Simulation summary

aqueous-phase hydrolysis of the Ti-O linkage by H₃O⁺ in the Ti(OH)₃-OTi(OH)₃ cluster representing TiO₂, 3 further explicit waters, etchant at 1 mol/L, hydrolysis
functional: ωB97M-V/C-PCM//B3LYP-D4
remark: this method missed its lab check; the metal has fewer neighbors than in many solids, so may react far more easily than its film; the metal may hold too few waters; ωB97M-V's barriers on metals are below measured ones; forms with a further bridge, which can be much lower, were left out
maximum Gibbs energy rise from the reactants or any minimum to a later transition state at 25 °C: 48.9 kJ mol⁻¹
common logarithm of the transition-state theory (TST) rate per bond per second in 1 molar etchant at 25 °C: 4.2

Be-substituted InAlP₂ (P-4m2, 12.5% of the Al sublattice, dopant concentration 1.4×10²¹ cm⁻³), ordered alloy, periodic array of neutral dopants, at the undoped r2SCAN lattice, no spin-orbit coupling
functional: HSE06 on r²SCAN geometries
remark: not checked against measurements
distance of the Fermi level below the top of the valence band when as many holes are added to the undoped host's rigid bands: 0.306 eV
g(EF) of the undoped host in the rigid-band model at equal hole concentration: 9e+21 per eV per cm³

scandium trialuminide (Pm3̄m), Si solute atom at an Al lattice site, coherent TB on (111),, a mirror twin, relative to its site in the bulk
functional: PBEsol on rescaled r²SCAN geometries (VASP)
remark: not checked against measurements
segregation energy at a site with 8 aluminum and 4 scandium neighbours, 0.0 Å from the fault centre: -0.111 eV
segregation energy at a site with 8 aluminum and 4 scandium neighbours, 2.3 Å from the fault centre: 0.011 eV

amorphous In-Ga-Zn oxide (In:Ga:Zn = 1:3:2), Zn atom (bonded to 5 O at 1.94 to 2.20 Å), defect-free, quenched sample 8
functional: r²SCAN with semicore states
remark: such values missed their lab check; a learned potential made the glass
QCC C_Q for Zn-67: 14.1 MHz

gaseous Cu(nacnac)(NCMe), name: (acetonitrile)(N,N'-dimethyl-2,4-pentanediiminato)copper
functional: G0W0@ωB97X-D3(BJ)//ωB97X-D3(BJ)
remark: not checked against measurements
negative of the energy of occupied level 25 relative to vacuum, counted from the highest, degenerate levels grouped: 17.9 eV
negative of the energy of occupied level 26 relative to vacuum, counted from the highest, degenerate levels grouped: 20.7 eV
negative of the energy of occupied level 27 relative to vacuum, counted from the highest, degenerate levels grouped: 21.7 eV
negative of the energy of occupied level 28 relative to vacuum, counted from the highest, degenerate levels grouped: 22.3 eV
negative of the energy of occupied level 29 relative to vacuum, counted from the highest, degenerate levels grouped: 23.3 eV
negative of the energy of occupied level 30 relative to vacuum, counted from the highest, degenerate levels grouped: 23.9 eV

hafnium zirconate (Pc), (Y_{Zr}–Hᵢ) defect complex, polar orthorhombic phase, Hf and Zr in alternate (001) planes, charge -1, spin 1/2, about C1 symmetry, nucleus: Hf with 7 O at 2.04 to 2.28 Å and 1 H at 2.40 Å, 3.38 Å from the atom with the most spin
functional: r²SCAN on HSE06 geometries
remark: this charge is never the stable one
net unpaired spin inside the atomic Voronoi polyhedron: 0.029 electrons

additional molybdenum atom in the amorphous CaMgSi₂O₆ matrix, charge +4, Fermi level at mid-gap, mean over cells' lowest sites
functional: r2SCAN meta-GGA
remark: not checked against measurements; a learned potential made the glass
formation energy in the Mo-rich limit (bulk Mo reference): 2.73 eV
solution energy relative to a free molybdenum atom: -2.88 eV

titanium diboride (P6/mmm), Mg diffusion by exchange with a vacancy, on Ti's site, paired with a vacancy of Ti
functional: r2SCAN meta-GGA
net Bader charge of the Mg atom in the transition state: 1.66 e
Mg magnetic moment at the saddle point: 0 μB
saddle-point relaxation volume: 5.9 Å3
d_min(Mg-B) at the TS: 2.31 Å
d_min(Mg-Ti) at the TS: 2.57 Å

cubic gallium monoarsenide, (Ga_{As}–Mg_{Ga}) defect complex, charge +3, atom: As with 4 Ga at 2.49 to 2.53 Å and 1 Mg at 2.74 Å, 2.7 Å from the defect
functional: r2SCAN meta-GGA
ground-state Bader charge of As: -0.85 e
defect-induced change in the Bader charge on arsenic: -0.18 e

Si–N bond cleavage by HF₂⁻ at SiF₂-NH in the SiF₂NH(SiH₂NH) ring (silicon nitride cluster model) in aqueous solution, 3 further explicit waters, etchant at 1 mol/L, associative path
functional: ωB97M-V/SMD//B3LYP-D4
remark: this method missed its lab check; the change with temperature is unreliable; rough, as its top isn't a saddle; ωB97M-V's Si-N barriers are far below those from measured etch rates
maximum Gibbs energy rise from the reactants or any minimum to a later transition state at 80 °C: 35.2 kJ mol⁻¹
common logarithm of the transition-state theory (TST) rate per bond per second in 1 molar etchant at 80 °C: 7.7

monolayer CuScP₂Se₆ in the CuInP₂S₆ structure, in a form with the mobile ion in the middle plane, moved towards the other metal, on the polar form's lattice
functional: DFT (PBEsol)
remark: not checked against measurements
total energy minus that of the polar form: -85.91 meV per 10-atom cell

a-HfO₂ slab with a surface OH concentration of 6.7 per nm², reaction O-H* + AlMe2Cl → O-AlMeCl* + CH4 (first ligand exchange), 1.19 nm² cell
functional: r²SCAN+rVV10
remark: one patch of a glass that a learned potential made; other bonds change too
length of the newly formed Al–O bond in the product: 1.82 Å

amorphous ternary oxide containing indium and zinc in a mole ratio of 1 to 1, O atom (neighbours Zn at 1.95 Å (which has 4 O), Zn at 1.96 Å (4 O), In at 2.10 Å (3 O), In at 2.51 Å (5 O); 2.86 Å from the defect) at an O vacancy (charge 0; the missing O was bonded to 1 In and 2 Zn; nearest metals In at 1.2 Å, Zn at 1.8 Å, Zn at 1.8 Å, In at 3.4 Å and Zn at 3.5 Å)
functional: HSE06 ΔSCF on r²SCAN geometries
remark: not checked against measurements; a learned potential made the glass
EB(O 1s) − ⟨EB(O 1s, defect-free film)⟩: 0.01 eV

molybdenum-doped In₂O₃ (Ia-3) containing 9.5×10²⁰ cm⁻³ of substitutional Mo_In (3.12% of that sublattice), periodic array of neutral dopants, site beside 6 O, at the undoped r2SCAN lattice, site symmetry -3
functional: r2SCAN meta-GGA
remark: not checked against measurements; another form is close in energy, and other methods may prefer it; dopant states pin the Fermi level, so the carrier count is an estimate
Δ_SOC(EF − EC) for the undoped host with rigid bands at the same electron concentration n: -0.001 eV

amorphous ternary oxide containing indium and zinc in a mole ratio of 1 to 3, O atom (bonded to 1 In and 3 Zn; 3.58 Å from the defect) at interstitial H (charge -1; as a hydroxyl; nearest metals Zn at 2.5 Å, In at 2.5 Å, Zn at 2.6 Å, In at 2.7 Å and Zn at 2.7 Å)
functional: r2SCAN meta-GGA
remark: such values missed their lab check; a learned potential made the glass; it may ionize in a larger cell; metals trap two of the electrons, and in HSE06 such forms are almost never as stable as charge +1
oxygen-17 quadrupolar coupling C_Q: -2.03 MHz
ηQ: 0.64

titanium disilicide (Cmcm), Cl interstitial migration, on the way Cl takes a site of Si and pushes that atom out, in the slowest direction, along [010]
functional: PBEsol + harmonic transition-state theory on rescaled r²SCAN geometries and vibrations
remark: not checked against measurements; one hop wasn't confirmed by a DFT saddle, so a barrier may be higher; most of the impurity would be trapped at vacancies, so a measured diffusivity would be lower; reaching this path from the most stable site may cost more
base-10 logarithm of the diffusivity D (m²/s) at 100 °C: -27.2
base-10 logarithm of the diffusivity D (m²/s) at 400 °C: -17.5
base-10 logarithm of the diffusivity D (m²/s) at 800 °C: -13.1
Arrhenius activation energy Ea of diffusion at 400 °C: 1.60 eV
log₁₀[D₀/(m² s⁻¹)] at 400 °C: -5.6